Crystal & Space group & System & Functional & Remark & Result \\
\hline
alpha-Al2O3 & R-3c & Rh on Al's site, charge +1, spin 1/2, about C1 symmetry, nucleus: O with 3 Al at 1.86 to 2.01 Å and 1 Rh at 1.95 Å, 1.95 Å from the atom with the most spin & DD-PBE0 on HSE06 geometries & - & Fermi contact hyperfine coupling a$_{iso}$ of ¹⁷O -7.05 MHz; anisotropic ¹⁷O hyperfine coupling constant b (A∥ = a + 2b) -10.3 MHz; electric quadrupole interaction constant eQV_zz/h of O-17 -5.05 MHz; net spin within the atom's Voronoi cell 0.049 electrons \\
reaction Cu(P(CH3)3)(acac)* → Cu(CH3C(O)CHC(CH2)O)(P(CH3)3)* + H* on Al/Cu-terminated η2-CuAl(001) (axes b < c < a) & - & acac: acetylacetonate & rev-vdW-DF2 & this method puts whole depositions too far uphill; a bond is so stretched that an adsorbate may be little more than its pieces & reaction energy relative to isolated adsorbed species, without coadsorbate interactions -0.70 eV \\
an NbOI2-type monolayer of TaOFCl (F above, Cl below) & - & relaxed from a polar start & HSE06 on r²SCAN+rVV10 geometries & not checked against measurements; it has no polar well & E$_{VBM}$(S) − E$_{vac}$ (top side) -6.882 eV; CB edge position (Y point) vs. top vacuum level -5.262 eV \\
low quartz (silicon dioxide) & - & carbon atom occupying an oxygen lattice site adjacent to a fluorine atom occupying an oxygen lattice site, net spin 1 μB at charge +2 and 0 μB at charge +1, in a metastable form at charge +1 & DFT-r2SCAN & one charge is never the lowest (negative U); a lower electronic state was found; the pair isn't bound at some charges; such energies were too low in their lab check & E$_{em}$ for electron capture at q = +2 (vertical, if radiative) 2.42 eV; vertical excitation energy from the VBM to the defect level, initial charge state +2 4.19 eV \\